DFT results

| formula | symmetry | system | functional | remark | result | observed |
|---|---|---|---|---|---|---|
| tetragonal Ir2MgTa | I4/mmm, tetragonal | - | r²SCAN | - | electronic DOS in a window of about ±0.2 eV centered on the Fermi energy 0.222 states/eV per atom; mean Fermi velocity ⟨v_F⟩ 8.026 10⁵ m/s; ħω_p (directional average) 5.027 eV; unscreened plasma energy in the basal plane 1.555 eV; Drude plasma energy ħω_p along the c axis 8.425 eV; direction-averaged ρλ 16.22 10⁻¹⁶ Ω m² | - |
| cubic GeNbRh | F-43m, cubic | - | MACE-MPA-0 (machine-learned potential) | - | average volume per atom 18 A^3/atom | - |
| monoclinic BaO3PdRa | C2/c, monoclinic | - | r²SCAN | doubtful: the cell and its end members may not have kept one structure | mixing energy relative to Ra2PdO3 and Ba2PdO3 in the Immm structure 5.582 meV/atom | - |
| La2Si2O7 | C2/m | on the lattice of La2Ti2O7 | r2SCAN+D3(BJ)-ATM | - | minimum optical phonon frequency ω_min at the Γ point (imaginary modes negative) 56.38 cm^-1; direction-averaged optical dielectric constant 3.130; mean long-wavelength refractive index 1.769 | unstrained La2Si2O7 (phase not stated): refractive index = 1.762 (at 589 nm, greatest principal value) |
| Cd3MgSSe3 | Pm | - | LDA | - | ΔH_f -0.8 eV/atom | - |
| cubic Ba6Se8Zr | Fm-3m, cubic | - | PET-OMAD-S (machine-learned potential) | - | bulk elastic modulus 38 GPa | - |
| monoclinic Cs3La2S6Sc | Cm, monoclinic | - | WC | - | ΔH_f -2.0 eV/atom | - |
| tetragonal PbSe2Sr | P4/mmm, tetragonal | - | r2SCAN-L | - | electron effective mass m* 0.18 m0 | - |